When a shorted capacitor of polar (Pca21) Hf0.5Zr0.5O2 (001) between W(110) electrodes (8 cation planes thick, ordered alloy, bcc W strained to fit the film, abrupt single-domain model, polarization counted from cubic fluorite, with 1/2 O added for each outermost cation at its top interface, polarized toward the top interface, at the interface that the polarization points away from) is calculated with r2SCAN+rVV10 (remark: not checked against measurements), the interfacial Zr–W contact density (Zr in the film, W in the electrode) is 13.9 per nm², the minimum d(Zr–W) across the interface (film Zr, electrode W) is 2.94 Å and the average Zr(film)–W(electrode) bond length is 3.40 Å.